[HSE06] ErAgS2 (I41md), holes: 300 K Seebeck coefficient when doped to 1e+18 carriers per cubic centimeter = 572 μV K⁻¹, 300 K Seebeck coefficient when doped to 1e+19 carriers per cubic centimeter = 375 μV K⁻¹, 300 K Seebeck coefficient when doped to 1e+20 carriers per cubic centimeter = 186 μV K⁻¹, 300 K Seebeck coefficient when doped to 1e+21 carriers per cubic centimeter = 40 μV K⁻¹